Computed values

Formula	System	Functional	Remark	Lower-bound log₁₀ uptake-rate ratio, TiSi₂(001)/SiO₂, at 250 °C	Lower-bound log₁₀ uptake-rate ratio, TiSi₂(001)/SiO₂, at 350 °C	Upper limit of the common logarithm of the ratio of the uptake rate on the (001) surface of TiSi₂ to that on SiO₂ at 250 °C	Upper limit of the common logarithm of the ratio of the uptake rate on the (001) surface of TiSi₂ to that on SiO₂ at 350 °C
bare C54-TiSi2(001) versus amorphous SiO2 with 4.1 OH per nm²	initial uptake of tricarbonyl(trimethylenemethane)ruthenium after the inhibitor pyridine (100 Pa; a full layer wherever it stays), precursor at 10 Pa	transition-state theory on rev-vdW-DF2//r²SCAN+rVV10 (no better than guessing on published processes)	this method missed its lab check on sticking probabilities; first steps on ideal surfaces, not a film's selectivity; one patch of a glass that a learned potential made; the limits are for a further step that takes 1 s or no time; the reference surface relaxed to a lower form; the slab has a lower form; this approach missed its lab check on selectivity; uptake on TiSi2(001) is rough	-17.6	-14.9	-15.2	-10.8